First-principles data

| Formula | Symmetry | System | Method | net spin magnetization summed over all C sites [electrons] | net spin magnetization summed over all P sites [electrons] | net spin magnetization summed over all Si sites [electrons] | net spin magnetization summed over all V sites [electrons] |
|---|---|---|---|---|---|---|---|
| 4H-SiC | P63mc | P on C's site next to vanadium (V, which isn't a vacancy) on Si's site, 4H polytype, charge +1, spin 1/2, on the quasi-cubic site of C and the quasi-cubic site of Si, about Cs symmetry | r²SCAN on HSE06 geometries | 0.01 | 0.00 | 0.07 | 0.92 |